Calculated properties

| Formula | Symmetry | Case | Method | Remark | Result |
|---|---|---|---|---|---|
| InGaAl6As6BiSb | Cm | - | DFT (LDA) | doubtful: it includes the strain energy of another functional's geometry | ΔH_f -0.26 eV/atom |
| monoclinic Lu2CCl2 | C2/m, no. 12 | - | r²SCAN+D3(BJ) | - | volume per atom 20.0 Å^3/atom |
| tetragonal GaAl4Sb5 | I-4, no. 82 | neutral antimony vacancy (next to 3 Al and 1 Ga), 30-atom cell | DFT (PBEsol) | - | average nearest-neighbor outward relaxation at the defect site -0.351 Å; largest displacement of a host atom 0.696 Å |
| tetragonal CaPd4Sn2 | I4/mcm, no. 140 | (101) slab, 8.7 Å film | DFT (LDA) | - | theoretical band gap 0.00 eV |
| monoclinic Ti2TaNb8 | C2/m, no. 12 | (100) slab, 11.6 Å film | r²SCAN+D3(BJ)-ATM | - | DOS near E_F (about ±0.2 eV) 1.353 states/eV per atom |
| monoclinic TiV5 | C2/m, no. 12 | substitutional scandium impurity at the titanium site, 1 in 4 | MS-PBEl | - | DOS near E_F (about ±0.4 eV) 1.525 states/eV per atom |
| NaCl | Immm | Te substituting for Cl, under +0.75% of biaxial strain in the (110) plane, 1 in 16 | DFT (LDA) | - | total spin moment per cell 1 μ_B; maximum site-projected spin moment 0.480 μ_B |
| monoclinic Hf3N2O3 | Cm, no. 8 | substitutional selenium impurity at the nitrogen site (site 1 of 4), 1 in 8 | hybrid DFT (HSE06) | doubtful | theoretical largest gap near E_F 1.271 eV |
| trigonal Sr6ZnBi2 | P31m, no. 157 | neutral strontium vacancy (4-fold site), 27-atom cell, from the pure elements | DFT (r2SCAN) | - | defect formation energy 0.49 eV |
| PdSeO3 | C2/m | sheet, 1 layer | rVV10 | - | CBM depth below vacuum 4.62 eV |
| Ti8AlSb2 | C2/m | (100) surface, 13.3 Å film | HISS | doubtful: it includes the strain energy of another functional's geometry | surface energy per unit area 1.45 J/m2 |
| monoclinic MgHg2Zn2Te5 | Cm, no. 8 | neutral zinc-on-mercury antisite (site 1 of 2), 30-atom cell | hybrid DFT (HSE06) | - | theoretical largest gap near E_F 1.156 eV; theoretical occupied-unoccupied gap 1.156 eV |